4H-SiC, Mg_Si-Sc_Si pair, 4H polytype, charge +1, spin 2, on the hexagonal site of Si and the quasi-cubic site of Si, about Cs symmetry, nucleus: Sc with 5 C at 2.09 to 2.87 Å, part of the defect, 2.16 Å from the atom with the most spin | HSE06 (remark: not checked against measurements; the ground state is unsure; the sign means little, as η is near 1) | quadrupole coupling eQVzz/h of ⁴⁵Sc 17.6 MHz | field-gradient asymmetry η 0.93
HfZrO4 in Pc, La on Zr's site next to Sc on Hf's site, polar orthorhombic phase, Hf and Zr in alternate (001) planes, charge -1, spin 1/2, about C1 symmetry, nucleus: Sc with 7 O at 2.03 to 2.40 Å, part of the defect, 2.09 Å from the atom with the most spin | HSE06 (remark: not checked against measurements; this charge is never the stable one; the sign means little, as η is near 1) | quadrupole coupling eQVzz/h of ⁴⁵Sc -6.47 MHz | field-gradient asymmetry η 0.93
monoclinic ZrO2, Cl_O-Sc_Zr pair, charge +1, spin 1/2, on the O site with 3 Zr at a mean 2.09 Å, about C1 symmetry, nucleus: Sc with 6 O at 2.01 to 2.30 Å and 1 Cl at 2.41 Å, part of the defect, 2.3 Å from the atom with the most spin | DD-PBE0 on HSE06 geometries (remark: not checked against measurements; this charge is never the stable one; the sign means little, as η is near 1) | quadrupole coupling eQVzz/h of ⁴⁵Sc 18.4 MHz